First-principles data

C (Fd-3m), interstitial H, charge 0, spin 1/2, about D3d symmetry, nucleus: H with 2 C at 1.13 Å, part of the defect, 1.13 Å from the atom with the most spin; DFT-HSE06; smallest-magnitude principal value of the ¹H hyperfine tensor: 38.8 MHz; middle principal ¹H HFC value by magnitude: -197 MHz; strongest principal component of the ¹H hyperfine interaction: -197 MHz
alpha-alumina, complex of a H interstitial and Mg replacing Al, charge -1, spin 1/2, about C3 symmetry, nucleus: H with 1 Mg at 1.90 Å, 1 Al at 1.91 Å and 6 O at 2.03 to 2.10 Å, part of the defect and with the most spin; DFT-HSE06 (remark: this charge is never the stable one); smallest-magnitude principal value of the ¹H hyperfine tensor: 1423 MHz; middle principal ¹H HFC value by magnitude: 1423 MHz; strongest principal component of the ¹H hyperfine interaction: 1446 MHz
4H-silicon carbide, complex of a N interstitial and a H interstitial, 4H polytype, charge +1, spin 1/2, about Cs symmetry, nucleus: H with 1 C at 1.09 Å, part of the defect, 1.98 Å from the atom with the most spin; DFT-HSE06; smallest-magnitude principal value of the ¹H hyperfine tensor: -1.02 MHz; middle principal ¹H HFC value by magnitude: -14.4 MHz; strongest principal component of the ¹H hyperfine interaction: -21.8 MHz
sinoite (disilicon dinitride oxide), complex of a H interstitial and P replacing Si, charge +1, spin 1/2, about C1 symmetry, nucleus: H with 2 O at 2.40 to 2.44 Å and 2 N at 2.52 to 2.54 Å, part of the defect and with the most spin; DFT-HSE06 (remark: this charge is never the stable one); smallest-magnitude principal value of the ¹H hyperfine tensor: 1419 MHz; middle principal ¹H HFC value by magnitude: 1420 MHz; strongest principal component of the ¹H hyperfine interaction: 1422 MHz